formula	space group	functional	mean atomic volume [Å^3/atom]
TaWSi$_{2}$C$_{4}$	P3m1, trigonal	r²SCAN	11.9
TiMo$_{5}$CuAg	Pmm2, orthorhombic	r²SCAN	15.3
ScAgSe$_{2}$	P$\bar{4}$2$_{1}$m, tetragonal	PBEsol	20.9
Ag$_{2}$CaSnS$_{4}$	I$\bar{4}$2m, tetragonal	PBEsol	24.6